At the r²SCAN level, the (10-11) surface of PdBi (space group P63/mmc) shows a surface energy of 0.77 J/m2.